First-principles data

crystal & space group & case & functional & result \\
\hline
Rb₂SnMg₂Te₄ & No. 12 & - & HSE06 & min. optical phonon freq. at Γ (imag. as negative) 18.89 cm-1 \\
Sc₃As₂Bi & No. 164 & - & r2SCAN & min. optical phonon freq. at Γ (imag. as negative) 89.75 cm-1 \\
Cs5CuSbAs & R3m & - & PET-MAD-S 1.6 (machine-learned potential) & min. optical phonon freq. at Γ (imag. as negative) 31.91 cm-1 \\
Mn2RuSi & F-43m & - & HSE06 & min. optical phonon freq. at Γ (imag. as negative) 174.2 cm-1 \\
ordered Hf₀.₅Zr₀.₅O₂ & No. 31 & -3% uniaxial strain along [100] & r2SCAN & min. optical phonon freq. at Γ (imag. as negative) 98.05 cm-1; orientationally averaged electronic relative permittivity εr,∞ 5.563; orientationally averaged refractive index in the long-wavelength limit 2.359 \\
BeCd₂O₃ & No. 44 & -0.8% biaxial strain in the (001) plane & PBEsol & min. optical phonon freq. at Γ (imag. as negative) 61.61 cm-1 \\
TiNbMoZn & No. 99 & -1% uniaxial strain along [001] & HSE06 & min. optical phonon freq. at Γ (imag. as negative) 138.1 cm-1 \\
Nb4W & I4/m & - & PBEsol & min. optical phonon freq. at Γ (imag. as negative) 146.8 cm-1 \\
BaLuO6I & P312 & +1% biaxial strain in the (0001) plane & r2SCAN & min. optical phonon freq. at Γ (imag. as negative) 73.51 cm-1 \\
HfAg & No. 51 & - & PBEsol & min. optical phonon freq. at Γ (imag. as negative) 56.06 cm-1; electron-phonon coupling constant λ 0.470; electronic mean free path at T = 300 K 3.737 nm \\
Ag₂CdSiSe₄ & No. 121 & -0.5% uniaxial strain along [001] & HSE06 & min. optical phonon freq. at Γ (imag. as negative) 33.42 cm-1 \\
HfTi₂Cu₂NiAl₃ & No. 38 & - & MACE-MPA-0 (machine-learned potential) & min. optical phonon freq. at Γ (imag. as negative) 101.3 cm-1 \\